Task: estimate the optB88-vdW result for intermetallic CoSn in P63/mmc.
Answer: density of states at the Fermi level 0.789 states/eV per atom, mean Fermi velocity 4.459 10⁵ m/s, spin polarisation near the Fermi level -35.87 % and largest spin moment on one atom 0.814 μB

Task: estimate the GGA-PBEsol result for WReO6 in P4/mmm.
Answer: density of states at the Fermi level 0.165 states/eV per atom

Q: What does revPBE give for AsNbSe4 in Cmmm?
A: The density of states at the Fermi level is 0.262 states/eV per atom.

Q: What does PBE+D3(BJ) give for ReSSe in P-3m1?
A: The density of states at the Fermi level is 0.621 states/eV per atom.

Q: What does WC give for strontium zirconium vanadium oxide (Sr2ZrVO6) in P4/mmm (+4.5% biaxial strain in the (001) plane)?
A: The density of states at the Fermi level is 0.278 states/eV per atom, the spin polarisation near the Fermi level is 100 % and the largest spin moment on one atom is 0.984 μB.

Q: What does PW91 give for BaSnO2S in P4/mmm?
A: The density of states at the Fermi level is 0.145 states/eV per atom.

Q: What does r²SCAN give for 4H-Cu in P63/mmc (+1.5% uniaxial strain along [11-20])?
A: The density of states at the Fermi level is 0.295 states/eV per atom, the mean Fermi velocity is 10.16 10⁵ m/s, the energy relative to the unstrained cell is 0.992 meV/atom and the uniaxial stress, positive in tension is 1.904 GPa.

Q: What does optB88-vdW give for intermetallic Ni2AgSn in Fm-3m (on the lattice of Ni2PdSn)?
A: The density of states at the Fermi level is 0.556 states/eV per atom and the mean Fermi velocity is 6.267 10⁵ m/s.

Task: estimate the GGA-PBEsol result for δ′-Ti2N (-3% biaxial strain in the (001) plane).
Answer: density of states at the Fermi level 0.342 states/eV per atom, energy relative to the unstrained cell 37.63 meV/atom and mean in-plane stress, positive in tension -17.54 GPa

Q: What does LDA give for CSi3 in P-4m2 (at 9 GPa)?
A: The density of states at the Fermi level is 0.151 states/eV per atom and the mean Fermi velocity is 3.698 10⁵ m/s.

Task: estimate the LAK result for palladium bismuth arsenide (Pd2BiAs) in P-6m2 (remark: doubtful: it relaxed to a cell whose proportions differ from the given one's by over 8%).
Answer: density of states at the Fermi level 0.517 states/eV per atom and mean Fermi velocity 7.258 10⁵ m/s

Q: What does optB88-vdW give for platinum palladium cobalt silicide (PtPdCo2Si4) in Pm (-1% uniaxial strain along [010])?
A: The density of states at the Fermi level is 0.260 states/eV per atom.

Q: What does TPSS give for intermetallic MnPd in P-6m2 (remark: not the ground state)?
A: The density of states at the Fermi level is 0.473 states/eV per atom, the spin polarisation near the Fermi level is -31.50 % and the largest spin moment on one atom is 3.919 μB.
As measured, MnPd (CuAuI type, P4/mmm) has an ordered moment of 4.4 μB (for Mn, 298 K, neutron diffraction).

Task: estimate the LDA result for Pb2BiPO6 in P4/mmm (on the lattice of Pb2BiVO6).
Answer: density of states at the Fermi level 0.187 states/eV per atom

Task: estimate the GGA-PBEsol result for ruthenium silicide (RuSi2) in Fm-3m (on the lattice of CoSi2).
Answer: density of states at the Fermi level 0.670 states/eV per atom, elastic constant C11 343.6 GPa, elastic constant C12 382.2 GPa and elastic constant C44 -37.48 GPa

Q: What does GGA-PBE give for Ni4SeTe3 in P-6m2?
A: The density of states at the Fermi level is 0.522 states/eV per atom.

Q: What does r²SCAN give for intermetallic WMo in Cmmm (-2% biaxial strain in the (100) plane)?
A: The density of states at the Fermi level is 0.476 states/eV per atom and the mean Fermi velocity is 8.630 10⁵ m/s.

Q: What does optB88-vdW give for SbVSe4 in P-6m2 (remark: doubtful)?
A: The density of states at the Fermi level is 0.355 states/eV per atom.

Q: What does GGA-PBE give for HfSiCSn in P3m1?
A: The density of states at the Fermi level is 0.675 states/eV per atom.

Task: estimate the r²SCAN result for AlGa3N2P2 in P3m1 (+2.4% biaxial strain in the (0001) plane).
Answer: density of states at the Fermi level 0.053 states/eV per atom

Task: estimate the revTPSS result for cesium mercury bismuth fluoride (Cs2HgBiF6) in Fm-3m.
Answer: density of states at the Fermi level 0.351 states/eV per atom

Q: What does rVV10 give for indium aluminum tin nitride (InAlSn4N2) in P-6m2 (remark: doubtful)?
A: The density of states at the Fermi level is 0.367 states/eV per atom.

Task: estimate the WC result for Fe2Cu2InAl in P-6m2 (at 2.5 GPa).
Answer: density of states at the Fermi level 1.005 states/eV per atom, spin polarisation near the Fermi level -64.94 % and largest spin moment on one atom 2.219 μB

Task: estimate the GGA-PBEsol result for InPb in R-3m.
Answer: density of states at the Fermi level 0.451 states/eV per atom, mean Fermi velocity 12.52 10⁵ m/s, shear modulus (Hill average) 5.52 GPa, Young's modulus (Hill average) 15.84 GPa, elastic constant C11 51.39 GPa and elastic constant C12 36.24 GPa